Simulation summary

[r2SCAN-D4/SMD//B3LYP-D4] wet-etch step in which H3PO4 in water breaks the Si-O bond of the SiO2 cluster model Si(OSiH3)(OH)2-OSiH3, 1 additional explicit water molecule(s), etchant 1 mol/L, associative pathway (remark: this method missed its lab check): G_rel of the reactant complex (RC) at 25 °C, with the infinitely separated reactants set to zero = 10.0 kJ mol⁻¹, free energy of the Si–O bond-forming transition state TS1 relative to the isolated reactants at 25 °C = 43.5 kJ mol⁻¹, G_rel of the 1st intermediate (adduct, T = 25 °C, referenced to separated reactants) = 35.4 kJ mol⁻¹, Gibbs free energy change from the isolated reactants to the second transition state (hydrogen transfer) at 25 °C = 70.8 kJ mol⁻¹, Gibbs energy ΔG of the 2nd intermediate (addition complex) relative to the infinitely separated reactants at 25 °C = 59.9 kJ mol⁻¹, Gibbs free energy change from the isolated reactants to transition state 3 (silicon–oxygen bond scission) at 25 °C = 61.8 kJ mol⁻¹
[RPBE//rev-vdW-DF2] reaction chd* → cyclo[CH2CHCHCHCHCH]* + H* on Ru(0001) precovered with 5.9 CH3 per nm², 1.02 nm² cell, chd: 1,3-cyclohexadiene: transition-state energy relative to that on the clean surface, both referenced to the gas phase = 1.84 eV
[r²SCAN] amorphous In-Ga-Zn oxide (In:Ga:Zn = 2:1:3), O atom (bonded to 1 In, 1 Ga and 2 Zn; 2.88 Å from the defect) at an O vacancy (charge +2; the missing O was bonded to 2 In and 2 Zn; nearest metals In at 2.3 Å, In at 2.6 Å, Zn at 2.7 Å, Zn at 3.0 Å and Zn at 3.1 Å) (remark: not checked against measurements; a learned potential made the glass; without the cell's charged background, about 0.2 eV higher per unit of positive charge; with the core hole its sign may differ): initial-state O 1s core-level shift (CLS) from the mean O binding energy in the defect-free film = 1.00 eV, initial-state oxygen 1s core-electron binding energy minus that of the same atom without the defect = 0.23 eV
[r2SCAN on HSE06 geometries] Ge, interstitial C (C_{i}), at the measured lattice, charge +1, spin 1/2, about C2v symmetry, nucleus: Ge with 1 C at 1.86 Å and 2 Ge at 2.39 Å, 1.86 Å from the atom with the most spin: Voronoi spin population of the atom = -0.010 electrons
[RPBE ΔSCF on r2SCAN+rVV10 geometries] bare NiSi(010), in the setting Pnma, whose b is the shortest axis, C atom (bonded to 3 H and C; one of 9 alike) of intact adsorbed Ta(NtBu)(NEt2)3, coverage 0.44 per nm² (remark: not checked against measurements; the thin slab distorts; the surface is metastable, as it has a lower form): core-level C 1s binding-energy shift (relative to C bonded to 3 H and C in gaseous Ta(NtBu)(NEt2)3, a mean over 9 such atoms, after adding the adsorbate-free surface's work function) = 0.30 eV
[transition-state theory on rev-vdW-DF2] a single H adatom on monolayer h-BN (remark: the same calculation in r2SCAN+rVV10 missed its lab check on barriers; the prefactor is assumed, and may be tenfold off; only a scale, as the barrier is under 3 kT): adatom hop rate per path along the easy diffusion direction at 250 °C = 8.3e+11 s⁻¹, adatom hop rate per path along the easy diffusion direction at 400 °C = 1.9e+12 s⁻¹
[harmonic transition-state theory on optB88-vdW//rev-vdW-DF2] reaction CuI* → Cu* + I* on Al-terminated θ-CuAl2(001) precovered with 21.9 Cu per nm², periodic surface cell of 1.46 square nanometres (remark: the same calculation in rev-vdW-DF2 missed its lab check on clean surfaces' barriers; the layer has a lower arrangement that the search missed; the barrier may be far too high, as the path may not begin at the reactant's lowest pose; the surface itself rearranges; counts from the reactant's rearranged layer; the top may be too high, as its layer is in a higher form than the reactant's; the layer is metastable): log10 of the fraction of gas-phase collisions with the surface that lead to reaction at 300 °C = 0.0
[TASK] near-interface V_P at the Al2O3/InP(001) interface, In-terminated, depth 2.0 Å into InP from interface 1 (top cation-terminated InP(001)/Al2O3 interface), bonded to 4 In (remark: one site in one model; includes a wider rearrangement of the stack; the same calculation in HSE06 missed its lab check): U_eff (q = +2) = -0.81 eV
[PBEsol on HSE06 geometries] rutile TiO2, Co incorporated on the Ti sublattice (Co_{Ti}), charge -1, spin 2, about D2h symmetry, nucleus: Ti with 6 O at 1.90 to 1.99 Å, 2.93 Å from the atom with the most spin, mean of 2 alike (remark: not checked against measurements; the ground state is unsure; the sign means little, as η is near 1): nuclear quadrupole coupling constant CQ of ⁴⁷Ti = 16.5 MHz
[ωB97X-D3(BJ)] product complex (PC) for MoH2Cl2 + H2 → MoH3Cl + HCl (protolysis, gas phase), triplet electronic state: S_rel (298 K, 1 bar, separated reactants as zero) = -105.5 J/(mol K), Σq_Hirshfeld (atoms of reactant 1) = -0.03 e, fragment spin population of reactant 1 = 1.98
[ωB97M-V/SMD//B3LYP-D4] first transition state in the aqueous acid hydrolysis of the Ge-Si bond of GeH(OH)2-SiH3 (a cluster model of SiGe) with H3O⁺, 3 further explicit waters, etchant at 1 mol/L, dissociative path; at this point: Ge-Si breaks and H transfer: bond order (Wiberg) of the Ge–Si linkage to the departing fragment = 0.40, charge of the central Ge in Knizia's intrinsic atomic orbital scheme = 1.24 e, leaving Si atom charge (IAO) = 0.55 e
[TASK on r2SCAN+rVV10 geometries] shorted metal-ferroelectric-metal structure of Pca2_1 Hf0.5Zr0.5O2(001) with Mo(110) as top and bottom electrodes, 8 cation planes thick, ordered alloy, bcc Mo strained to fit the film, abrupt single-domain model, polarization counted from cubic fluorite, with Mo in place of all the outermost cations and 1 O added for each outermost cation at its top interface (remark: not checked against measurements; sensitive to spin; such voltages were far off in lab checks, mostly with the wrong sign): built-in voltage (ΦBn,top − ΦBn,bottom)/q at D = 0 = 1.22 V
[r²SCAN] selenium-doped In2O3 (Ia-3) containing 9.5×10²⁰ cm⁻³ of substitutional Se_In (3.12% of that sublattice), uncharged dopants in a regular array, each next to 6 oxygen atoms, r2SCAN lattice as before doping, point symmetry 1 at the dopant, SOC ignored (remark: the same calculation in HSE06 missed its lab check; another form is close in energy, and other methods may prefer it): calculated doping-induced band gap change between the host-like band edges = 0.207 eV
[CCSD(T)//ωB97X-D3(BJ)] bimolecular oxidative-addition reaction between Ru(CO)4(g) and PH3(g) producing RuH(PH2)(CO)4(g) (remark: the same calculation in ωB97M-V missed its lab check on transition metals' reaction enthalpies): ΔH_rxn at 298 K = -121.3 kJ mol⁻¹
[ωB97M-V//r2SCAN+rVV10] GaF3(01-12) surface at a six-coordinate site, reaction Ga* + 3 F* + HCOOH(g) → Ga vacancy + GaF2(HCOO)(g) + HF(g) at a top Ga atom (originally bonded to 6 F), in-plane supercell area: 2.01 nm2 (remark: r2SCAN+rVV10 missed its lab check on which materials etch): overall energy of reaction per atom etched = 3.94 eV
[r2SCAN ΔSCF on HSE06 geometries] SiO2/Si(110), Si atom (bonded to 2 H at 1.48 to 1.50 Å and 2 Si at 2.33 to 2.34 Å; bonded to the added H; 0.1 Å into the Si from the interface) at interstitial H (charge -1; 1.3 Å into the amorphous SiO2 from the interface) in a stack (remark: atoms' shifts narrowly missed their lab check; one small model of the interface; the frozen core made Si's shifts 12% too large in test molecules): Si 2p chemical shift relative to the same atom in the absence of the defect = -0.47 eV
[RPBE] PtAl2 [Fm-3m], fluorite structure, uniaxial compression along [100], other stress components relaxed: true compressive stress at 0.8% compression = 0.68 GPa, true compressive stress at 2% compression = 1.77 GPa, true compressive stress at 4% compression = 3.80 GPa, true compressive stress at 6% compression = 6.40 GPa, true compressive stress at 8% compression = 9.46 GPa, true compressive stress at 10% compression = 12.8 GPa
[r²SCAN] a-In-Ga-O (cation ratio In:Ga = 1:1), In atom (bonded to 5 O; 2.46 Å from the defect) at interstitial H (charge -1; as H on metal; nearest metals In at 1.8 Å, In at 2.2 Å, In at 2.5 Å, Ga at 3.0 Å and Ga at 3.2 Å) (remark: not checked against measurements; a learned potential made the glass; usually not the lowest form at this charge; without the cell's charged background, about 0.2 eV higher per unit of positive charge; with the core hole its sign may differ): initial-state In 1s core-level shift (CLS) from the mean In binding energy in the defect-free film = -0.02 eV, initial-state indium 1s core-electron binding energy minus that of the same atom without the defect = -0.07 eV
[LAK on r2SCAN geometries] a-In-Zn-O (cation ratio In:Zn = 2:1), O atom (bonded to 3 In and 1 Zn at 1.98 to 2.52 Å), quenched sample no. 8, free of defects (remark: such values missed their lab check; a learned potential made the glass): oxygen-17 quadrupolar coupling C_Q = -2.70 MHz
[r²SCAN] amorphous phase of In-Ga-Zn-O with 3:1:2 cation stoichiometry, Zn atom (neighbours O at 1.95, 1.97 and 2.00 Å; H at 1.64 Å; nearest metal Zn at 3.12 Å; 1.64 Å from the defect) at two interstitial H from a split H2 (charge 0; as one H on metal and a hydroxyl; the metals nearest to either H are Zn at 1.6 Å, Zn at 1.9 Å, Ga at 2.3 Å, Zn at 2.5 Å and In at 2.7 Å) (remark: such values missed their lab check; a learned potential made the glass; includes a lasting rearrangement of the glass; the sign means little, as η is near 1): ⁶⁷Zn C_Q = 18.8 MHz, EFG tensor asymmetry = 0.83
[ωB97M-V//r2SCAN+rVV10] fluorinated w-ZnO(10-10) (11.9 F/nm²), ligand transfer F* + SiCl3(CH3) → Cl* + SiFCl2(CH3), which hands Cl to a top Zn atom (originally bonded to 4 F and 1 O), in-plane supercell area: 1.34 nm2 (remark: not checked against measurements; the surface is metastable, as it has a lower form): energy of the most strongly bound state found relative to the separated reactants = -1.69 eV, E(separated products) − E(most strongly bound state found) = 0.65 eV
[r²SCAN] amorphous In-Ga-Zn oxide (In:Ga:Zn = 1:1:4), Zn atom (bonded to 4 O; 3.23 Å from the defect) at interstitial H (charge -1; as a hydroxyl; nearest metals Ga at 2.4 Å, Ga at 2.6 Å, Ga at 2.6 Å, Zn at 2.7 Å and Zn at 2.8 Å) (remark: such values missed their lab check; a learned potential made the glass; it may ionize in a larger cell; metals trap two of the electrons, and in HSE06 such forms are almost never as stable as charge +1; includes a lasting rearrangement of the glass): ⁶⁷Zn C_Q = -8.4 MHz, EFG tensor asymmetry = 0.80
[optB86b-vdW] a bilayer of GaSe-type In2SSe (S-In-In-Se from the bottom) on InSe in AbbA AccA stacking, sites lettered from the bottom, anions in capitals, strained to a common lattice (remark: not checked against measurements; sensitive to the choice of valence shells): energy difference from the AbbA BaaB stacking = 89.47 meV per unit cell, distance from the top atomic plane of the lower layer to the bottom atomic plane of the upper layer = 3.722 Å
[r2SCAN+rVV10] wurtzite AlN co-doped with 25% Mg and 25% Hf on the cation sublattice, with the dopants forming complete columns along the c axis, unstressed, Al24Mg12Hf12N48 simulation cell, collective (uniform) polarization switching through a layered hexagonal intermediate structure: cell volume per cation at the saddle point = 22.71 Å3, c/a (TS) = 1.276, calculated band gap Eg (at the transition state) = 2.3 eV